Task: estimate the ωB97M-V/SMD//B3LYP-D4 result for the aqueous oxidation of the Si-C bond in Si(OH)2F-CH2SiH3, a cluster model of SiC or SiCO, by the HO2⁻ anion (3 further explicit waters, etchant at 1 mol/L, multistep oxidation) (remark: this method missed its lab check; the change with temperature is unreliable; probably too high, as this functional overestimates saddles with a long O-O bond).
Answer: ΔG‡(80 °C, largest rise from reactants or any earlier minimum) 128.3 kJ mol⁻¹ and base-10 logarithm of the per-bond Eyring rate in s⁻¹ at 80 °C and an etchant concentration of 1 mol L⁻¹ -6.1

Task: estimate the ωB97M-V/SMD//B3LYP-D4 result for the aqueous cleavage of the Si-N bond of Si(OPO(OH)2)(OH)2-NHSiH3 (a cluster model of nitride in phosphoric acid) by water (helped by NH3) (3 further explicit waters, etchant at 1 mol/L, associative path) (remark: this method missed its lab check; the change with temperature is unreliable; ωB97M-V's Si-N barriers are far below those from measured etch rates).
Answer: ΔG‡(80 °C, largest rise from reactants or any earlier minimum) 53.7 kJ mol⁻¹ and base-10 logarithm of the per-bond Eyring rate in s⁻¹ at 80 °C and an etchant concentration of 1 mol L⁻¹ 4.9